DFT results

compound & case & theory & remark & result \\
\hline
gas-phase reaction [Al(iBu)3]2 → 2 Al(iBu)3 & - & a collision-limit estimate on PBE0-D3(BJ) & not checked against measurements & upper limit of log10 k∞ (k∞ in s⁻¹) at 200 °C 12.2 \\
the gas-phase reaction GaH2(OEt) → GaH(OEt) + H & - & a collision-limit estimate on CCSD(T)//PBE0-D3(BJ) & not checked against measurements & upper limit of log10 k∞ (k∞ in s⁻¹) at 200 °C -20.5; upper limit of log10 k∞ (k∞ in s⁻¹) at 300 °C -14.0; upper limit of log10 k∞ (k∞ in s⁻¹) at 400 °C -9.4 \\
the gas-phase reaction AlEt3(py) → AlEt3 + pyridine & py: pyridine & a collision-limit estimate on PBE0-D3(BJ) & not checked against measurements & upper limit of log10 k∞ (k∞ in s⁻¹) at 200 °C 6.0; upper limit of log10 k∞ (k∞ in s⁻¹) at 300 °C 8.2; upper limit of log10 k∞ (k∞ in s⁻¹) at 400 °C 9.7 \\
gas-phase reaction TaI4 → TaI3 + I & - & a collision-limit estimate on ωB97M-V//PBE0-D3(BJ) & not checked against measurements & upper limit of log10 k∞ (k∞ in s⁻¹) at 200 °C -13.4; upper limit of log10 k∞ (k∞ in s⁻¹) at 300 °C -8.0; upper limit of log10 k∞ (k∞ in s⁻¹) at 400 °C -4.2 \\
gas-phase reaction Zr(SiH3)Cl3 → Zr(SiH3)Cl2 + Cl & - & a collision-limit estimate on ωB97M(2)//PBE0-D3(BJ) & not checked against measurements & upper limit of log10 k∞ (k∞ in s⁻¹) at 200 °C -37.2; upper limit of log10 k∞ (k∞ in s⁻¹) at 300 °C -27.7; upper limit of log10 k∞ (k∞ in s⁻¹) at 400 °C -20.9 \\
gas-phase reaction HfCl(OMe)3 → HfCl(OMe)2 + OMe & - & a collision-limit estimate on ωB97M(2)//PBE0-D3(BJ) & not checked against measurements & upper limit of log10 k∞ (k∞ in s⁻¹) at 200 °C -35.4; upper limit of log10 k∞ (k∞ in s⁻¹) at 300 °C -25.8; upper limit of log10 k∞ (k∞ in s⁻¹) at 400 °C -19.0 \\
gas-phase reaction GaMe2(NMe2) → GaMe(NMe2) + Me & - & a collision-limit estimate on ωB97M-V//PBE0-D3(BJ) & not checked against measurements & upper limit of log10 k∞ (k∞ in s⁻¹) at 200 °C -17.2; upper limit of log10 k∞ (k∞ in s⁻¹) at 300 °C -11.0; upper limit of log10 k∞ (k∞ in s⁻¹) at 400 °C -6.6 \\
gas-phase reaction Sb(NHtBu)3 → Sb(NHtBu)2 + NHtBu & - & a collision-limit estimate on CCSD(T)//PBE0-D3(BJ) & not checked against measurements & upper limit of log10 k∞ (k∞ in s⁻¹) at 200 °C -8.1; upper limit of log10 k∞ (k∞ in s⁻¹) at 300 °C -3.1; upper limit of log10 k∞ (k∞ in s⁻¹) at 400 °C 0.5 \\
the gas-phase reaction Zr(NMe2)3(NiPr2) → Zr(NMe2)3 + NiPr2 & - & a collision-limit estimate on ωB97M-V//PBE0-D3(BJ) & not checked against measurements & upper limit of log10 k∞ (k∞ in s⁻¹) at 200 °C -20.9; upper limit of log10 k∞ (k∞ in s⁻¹) at 300 °C -13.7; upper limit of log10 k∞ (k∞ in s⁻¹) at 400 °C -8.7 \\
gas-phase reaction Zr(NMe2)3(hmds) → Zr(NMe2)3 + hmds & hmds: bis(trimethylsilyl)amido & a collision-limit estimate on ωB97M(2)//PBE0-D3(BJ) & not checked against measurements & upper limit of log10 k∞ (k∞ in s⁻¹) at 200 °C -30.2; upper limit of log10 k∞ (k∞ in s⁻¹) at 300 °C -21.2; upper limit of log10 k∞ (k∞ in s⁻¹) at 400 °C -14.9 \\
gas-phase reaction ZrCl2(OH)2 → ZrCl(OH)2 + Cl & - & a collision-limit estimate on r2SCAN-D4//PBE0-D3(BJ) & not checked against measurements & upper limit of log10 k∞ (k∞ in s⁻¹) at 200 °C -37.7; upper limit of log10 k∞ (k∞ in s⁻¹) at 300 °C -28.3; upper limit of log10 k∞ (k∞ in s⁻¹) at 400 °C -21.6 \\
the gas-phase reaction SnH2Me2 → SnHMe2 + H & - & a collision-limit estimate on ωB97M-V//PBE0-D3(BJ) & not checked against measurements & upper limit of log10 k∞ (k∞ in s⁻¹) at 200 °C -18.2; upper limit of log10 k∞ (k∞ in s⁻¹) at 300 °C -12.1; upper limit of log10 k∞ (k∞ in s⁻¹) at 400 °C -7.8 \\
the gas-phase reaction SeH(OiPr) → SeH + OiPr & - & a collision-limit estimate on PBE0-D3(BJ) & not checked against measurements & upper limit of log10 k∞ (k∞ in s⁻¹) at 200 °C -5.3; upper limit of log10 k∞ (k∞ in s⁻¹) at 300 °C -1.3; upper limit of log10 k∞ (k∞ in s⁻¹) at 400 °C 1.5 \\
gas-phase reaction PdCl2(PMe3)2 → PdCl2(PMe3) + PMe3 & - & a collision-limit estimate on ωB97M(2)//PBE0-D3(BJ) & not checked against measurements & upper limit of log10 k∞ (k∞ in s⁻¹) at 200 °C -0.7; upper limit of log10 k∞ (k∞ in s⁻¹) at 300 °C 2.7; upper limit of log10 k∞ (k∞ in s⁻¹) at 400 °C 5.2 \\
the gas-phase reaction SiCpH3 → SiCpH2 + H & - & a collision-limit estimate on ωB97M-V//PBE0-D3(BJ) & not checked against measurements & upper limit of log10 k∞ (k∞ in s⁻¹) at 200 °C -25.6; upper limit of log10 k∞ (k∞ in s⁻¹) at 300 °C -18.2; upper limit of log10 k∞ (k∞ in s⁻¹) at 400 °C -12.9 \\
the gas-phase reaction RuCpEt(CO)2 → RuCpEt(CO) + CO & - & a collision-limit estimate on ωB97M-V//PBE0-D3(BJ) & not checked against measurements & upper limit of log10 k∞ (k∞ in s⁻¹) at 200 °C 3.2; upper limit of log10 k∞ (k∞ in s⁻¹) at 300 °C 5.8; upper limit of log10 k∞ (k∞ in s⁻¹) at 400 °C 7.6 \\
gas-phase reaction W(CO)5(NMe3) → W(CO)5 + NMe3 & - & a collision-limit estimate on CCSD(T)//PBE0-D3(BJ) & not checked against measurements & upper limit of log10 k∞ (k∞ in s⁻¹) at 200 °C 2.2; upper limit of log10 k∞ (k∞ in s⁻¹) at 300 °C 5.2; upper limit of log10 k∞ (k∞ in s⁻¹) at 400 °C 7.3 \\
gas-phase reaction NbCl4(SH) → NbCl4 + SH & - & a collision-limit estimate on ωB97M(2)//PBE0-D3(BJ) & not checked against measurements & upper limit of log10 k∞ (k∞ in s⁻¹) at 200 °C -6.0; upper limit of log10 k∞ (k∞ in s⁻¹) at 300 °C -1.8; upper limit of log10 k∞ (k∞ in s⁻¹) at 400 °C 1.1 \\
gas-phase reaction HfCp(OEt)3 → HfCp(OEt)2 + OEt & - & a collision-limit estimate on r2SCAN-D4//PBE0-D3(BJ) & not checked against measurements & upper limit of log10 k∞ (k∞ in s⁻¹) at 200 °C -28.8; upper limit of log10 k∞ (k∞ in s⁻¹) at 300 °C -20.2; upper limit of log10 k∞ (k∞ in s⁻¹) at 400 °C -14.2 \\
gas-phase reaction Be(NH2)2 → Be(NH2) + NH2 & - & a collision-limit estimate on r2SCAN-D4//PBE0-D3(BJ) & not checked against measurements & upper limit of log10 k∞ (k∞ in s⁻¹) at 200 °C -32.5; upper limit of log10 k∞ (k∞ in s⁻¹) at 300 °C -23.7; upper limit of log10 k∞ (k∞ in s⁻¹) at 400 °C -17.5 \\
gas-phase reaction [Sc(OMe)3]2 → 2 Sc(OMe)3 & - & a collision-limit estimate on ωB97M(2)//PBE0-D3(BJ) & not checked against measurements & upper limit of log10 k∞ (k∞ in s⁻¹) at 200 °C -8.4; upper limit of log10 k∞ (k∞ in s⁻¹) at 300 °C -3.3; upper limit of log10 k∞ (k∞ in s⁻¹) at 400 °C 0.3 \\
gas-phase reaction SiCpMe3 → SiCpMe2 + Me & - & a collision-limit estimate on CCSD(T)//PBE0-D3(BJ) & not checked against measurements & upper limit of log10 k∞ (k∞ in s⁻¹) at 200 °C -23.4; upper limit of log10 k∞ (k∞ in s⁻¹) at 300 °C -16.1; upper limit of log10 k∞ (k∞ in s⁻¹) at 400 °C -10.9 \\
gas-phase reaction BCl2(NSi2H6) → BCl2 + NSi2H6 & NSi2H6: disilylamido & a collision-limit estimate on CCSD(T)//PBE0-D3(BJ) & not checked against measurements & upper limit of log10 k∞ (k∞ in s⁻¹) at 200 °C -42.4; upper limit of log10 k∞ (k∞ in s⁻¹) at 300 °C -31.5; upper limit of log10 k∞ (k∞ in s⁻¹) at 400 °C -23.8 \\
gas-phase reaction Ni(CO)3(N2) → Ni(CO)3 + N2 & - & a collision-limit estimate on r2SCAN-D4//PBE0-D3(BJ) & not checked against measurements & upper limit of log10 k∞ (k∞ in s⁻¹) at 200 °C 11.5; upper limit of log10 k∞ (k∞ in s⁻¹) at 300 °C 12.4; upper limit of log10 k∞ (k∞ in s⁻¹) at 400 °C 13.1 \\
gas-phase reaction CrBr → Cr + Br & - & a collision-limit estimate on PBE0-D3(BJ) & not checked against measurements & upper limit of log10 k∞ (k∞ in s⁻¹) at 200 °C -20.1; upper limit of log10 k∞ (k∞ in s⁻¹) at 300 °C -14.1; upper limit of log10 k∞ (k∞ in s⁻¹) at 400 °C -9.9 \\
gas-phase reaction Ni(CO)3(NMe3) → Ni(CO)3 + NMe3 & - & a collision-limit estimate on PBE0-D3(BJ) & not checked against measurements & upper limit of log10 k∞ (k∞ in s⁻¹) at 200 °C 11.2; upper limit of log10 k∞ (k∞ in s⁻¹) at 300 °C 12.5 \\
gas-phase reaction Li(NEt2) → Li + NEt2 & - & a collision-limit estimate on PBE0-D3(BJ) & not checked against measurements & upper limit of log10 k∞ (k∞ in s⁻¹) at 200 °C -8.8; upper limit of log10 k∞ (k∞ in s⁻¹) at 300 °C -4.4; upper limit of log10 k∞ (k∞ in s⁻¹) at 400 °C -1.3 \\
the gas-phase reaction MgCl(OiPr) → MgCl + OiPr & - & a collision-limit estimate on PBE0-D3(BJ) & not checked against measurements & upper limit of log10 k∞ (k∞ in s⁻¹) at 200 °C -22.9; upper limit of log10 k∞ (k∞ in s⁻¹) at 300 °C -15.7; upper limit of log10 k∞ (k∞ in s⁻¹) at 400 °C -10.7 \\
the gas-phase reaction GeMe2(NMe2)2 → GeMe(NMe2)2 + Me & - & a collision-limit estimate on CCSD(T)//PBE0-D3(BJ) & not checked against measurements & upper limit of log10 k∞ (k∞ in s⁻¹) at 200 °C -17.2; upper limit of log10 k∞ (k∞ in s⁻¹) at 300 °C -10.9; upper limit of log10 k∞ (k∞ in s⁻¹) at 400 °C -6.5 \\
gas-phase reaction CI → C + I & - & a collision-limit estimate on ωB97M(2)//PBE0-D3(BJ) & not checked against measurements & upper limit of log10 k∞ (k∞ in s⁻¹) at 200 °C -13.0; upper limit of log10 k∞ (k∞ in s⁻¹) at 300 °C -8.1; upper limit of log10 k∞ (k∞ in s⁻¹) at 400 °C -4.7 \\
gas-phase reaction SnF4(NCMe) → SnF4 + MeCN & NCMe: acetonitrile & a collision-limit estimate on ωB97M(2)//PBE0-D3(BJ) & not checked against measurements & upper limit of log10 k∞ (k∞ in s⁻¹) at 200 °C 9.1; upper limit of log10 k∞ (k∞ in s⁻¹) at 300 °C 10.5; upper limit of log10 k∞ (k∞ in s⁻¹) at 400 °C 11.4 \\
the gas-phase reaction TiCl(NH2)3 → TiCl(NH2)2 + NH2 & - & a collision-limit estimate on r2SCAN-D4//PBE0-D3(BJ) & not checked against measurements & upper limit of log10 k∞ (k∞ in s⁻¹) at 200 °C -20.3; upper limit of log10 k∞ (k∞ in s⁻¹) at 300 °C -13.5; upper limit of log10 k∞ (k∞ in s⁻¹) at 400 °C -8.8 \\